Computed values

HSE06 on r2SCAN geometries run on amorphous InGaZnO4 (cooled at 270 K/ps), O atom (bonded to 1 In and 2 Ga; 3.25 Å from the defect) at an O vacancy (charge +2; the missing O was bonded to 1 Ga and 2 Zn; nearest metals Zn at 2.2 Å, Zn at 2.4 Å, Ga at 2.5 Å, Ga at 2.7 Å and Ga at 2.7 Å) (remark: such values missed their lab check; a learned potential made the glass; includes a lasting rearrangement of the glass) finished: ¹⁷O quadrupolar coupling constant C_Q = 4.05 MHz